Calculated properties

The Si vacancy in zircon-type ZrSiO<sub>4</sub> (charge 0, spin 1, about C1 symmetry, nucleus: O with 1 Si at 1.64 Å and 2 Zr at 2.17 to 2.24 Å, 2.65 Å from the atom with the most spin) was studied in r2SCAN on HSE06 geometries (remark: a lower, rearranged state exists; the state is in doubt; in a test radical the isotropic part was over 25% off the all-electron value), where its isotropic hyperfine parameter a for ¹⁷O equals -3.52 MHz and its electron–nuclear dipolar coupling constant T for ¹⁷O (A∥ = A<sub>iso</sub> + 2T) equals -2.42 MHz. H-saturated Si(111) (one H bonded to each top Si atom) after 5.2 HF per nm² have been adsorbed (1.15 nm² surface cell) was studied in HSE06//r2SCAN+rVV10 (remark: a rebuilt layer, which a real surface needn't reach; r2SCAN+rVV10 missed its lab check on level shifts), where its vacuum potential energy step change from the unmodified surface, relative to the deep-slab potential equals 1.00 eV. Within ωB97M-V/SMD//B3LYP-D4, the scission of the Si-N bond of Si(NH<sub>2</sub>)<sub>2</sub>(OH)-NHSiH<sub>3</sub> (a Si3N4 model cluster) by HF<sub>2</sub>⁻ in aqueous solution (4 additional explicit water molecules, 1 M etchant, associative mechanism) (remark: this method missed its lab check; in ωB97M-V/SMD it lies below a neighboring minimum, so is no barrier from that side) is found to have a Gibbs energy ΔG of transition state 3 (hydrogen transfer step) with respect to infinitely separated reactants at 25 °C of 29.6 kJ/mol and a free energy of the Si–N bond-breaking transition state TS4 relative to the isolated reactants at 25 °C of 8.6 kJ/mol. The reaction Si-H* + Ti(NMe2)4 → Si-Ti(NMe2)3* + HNMe2 (ligand exchange on a hydrogen-ended surface) on H:Si<sub>0.5</sub>Ge<sub>0.5</sub>(100)-2×1 (two H per dimer, one on each atom) (1.22 nm² surface cell) was studied in r2SCAN+rVV10 (remark: one random arrangement of the alloy), where its d_Ti-Si (new bond, final state) equals 2.68 Å.